compound & symmetry & functional & interband imaginary permittivity ε″ at 0.5 eV & interband imaginary permittivity ε″ at 0.75 eV & interband imaginary permittivity ε″ at 1 eV & interband imaginary permittivity ε″ at 1.25 eV & interband imaginary permittivity ε″ at 1.5 eV & interband imaginary permittivity ε″ at 2 eV \\
\hline
ZrPt9Ga2 & P4/mmm & DFT (r2SCAN) & 25 & 27 & 30 & 28 & 27 & 32 \\